First-principles data

According to r²SCAN, Ba3HfTi2O9 (Pmm2) (-0.8% uniaxial strain along [010]) has a calculated minimum direct band gap of 2.990 eV.

According to GGA-PBE, SiO2 (P6222) (-1.5% uniaxial strain along [0001]) has a calculated VBM–CBM gap of 5.57 eV. In the lab, unstrained SiO2 (quartz, P3121) shows a band gap of 9.0 eV (approximate).

At the GGA-PBE level, W4FeNiP6 (C2/m) shows a max. atomic spin moment ms of 0.000 μ_B.

At the PET-MAD-S 1.6 (machine-learned potential) level, Mg₅STe₄ (R3m, No. 160) shows an incompressibility of 38 GPa.

According to LAK, a sheet of Ga4Se3S (remark: doubtful: it includes the strain energy of another functional's geometry) has an E_form of -0.71 eV per atom.

According to r²SCAN, the lead zirconium tin oxide Pb₂ZrSnO₆ (R3m, No. 160) has an E_form of -2.20 eV per atom.

At the PBEsol+U level, ClNV (Cmmm, No. 65) (P = 6 GPa) shows a magnetic moment per atom of 0.33 Bohr magnetons per atom.

According to HSE, the sodium lanthanum titanium oxide NaLaTi₂O₆ (I4̄2m, No. 121) has a calculated VBM–CBM gap of 3.46 eV.